DFT results

According to LDA, ordered MgGe0.5Si0.5N2 (P2_1, #4) has a hole mass (harmonic mean over directions) of 1.459 m_e. At the LDA level, W substituting for Mo in KMo3S3 (P63/m) (16.7% W) shows a lattice constant a of 8.528 Å, a lattice constant c of 4.370 Å, a mean distance from the doped site to its 10 nearest neighbours of 2.594 Å and a change in volume per atom of 0.223 %. According to LDA, ordered In0.6Ga0.4As(100) surface (Imm2, #44) (8.4 Å thick film) has an electron affinity of 4.25 eV. According to PBE, MoPt2-type Pt2V(010) surface (9.5 Å thick film) has a density of states within about 0.2 eV of the Fermi level of 1.198 states/eV per atom. According to PBEsol, the (11-20) surface of GaAlNAs (R3m) (7.1 Å film) has a theoretical smallest direct gap of 0.420 eV. At the PBEsol level, the rhenium molybdenum oxide Re3MoO12 (Im-3m, #229) (remark: doubtful) shows a density of states within about 0.4 eV of the Fermi level of 0.168 states/eV per atom. At the LDA level, germanium-site aluminum (4-fold site) in gamma-germanium nitride (Fd-3m, #227) (1/12 substitution) shows a net spin moment of the cell of 0.916 μB and a largest spin moment on one atom of 0.099 μB. At the r2SCAN level, the (001) surface of Ru2GeSi (P21) (4.8 Å film) (remark: doubtful: it includes the strain energy of another functional's geometry) shows a surface energy of 2.19 J/m2. At the r2SCAN level, ordered Hf0.5Zr0.25Ti0.25O2 (I-4, #82) shows a lattice constant a of 5.023 Å and a lattice constant c of 10.42 Å. At the PBEsol level, the (100) surface of rutile TiO2 (P42/mnm) (4.6 Å film) shows an electron affinity of 4.70 eV. In the lab, TiO2 (rutile, P42/mnm) shows an electron affinity of 3.9 eV (approximate). According to PBEsol, silicon-site germanium in orthorhombic platinum silicide (Pnma, #62) (with 25% germanium) has a lattice constant a of 5.629 Å, a lattice constant b of 3.619 Å, a lattice constant c of 5.977 Å, a mean distance from the doped site to its 8 nearest neighbours of 2.654 Å and a change in volume per atom of 2.233 %. At the PET-MAD-S 1.6 (machine-learned potential) level, sulfur-site antimony in ordered PtS0.5Se1.5 (P3m1, #156) (1/4 substitution) (remark: doubtful: it includes the strain energy of another functional's geometry) shows a substitution energy of -0.10 eV. At the PBE level, a 2D form of ordered W0.5Mo0.5S2 (Pmmn, #59) (2L) shows a hole mass (harmonic mean over directions) of 0.890 m_e. At the r2SCAN level, a neutral vacancy on the magnesium sublattice (site 1 of 2) in calcium magnesium hydride CaMg3H8 (Immm, #71) (24-atom cell, chemical potentials of the pure elements) shows a formation energy of 5.20 eV. At the r2SCAN level, the (11-20) surface of Al2NP (R3m) (8.6 Å film) shows an electron affinity of 4.15 eV. According to PBE, CdSb-type zinc monoantimonide(010) surface (3.8 Å thick film) has an ionization energy of 4.59 eV.